DFT results

optB88-vdW predicts that rhombohedral TiSn3S5Se3 (R3m, rhombohedral) (remark: doubtful: it includes the strain energy of another functional's geometry) has a formation energy from the elements of -0.64 eV per atom.
PBEsol predicts that CdMg3S3Se (Pmm2) has a formation energy from the elements of -1.16 eV per atom.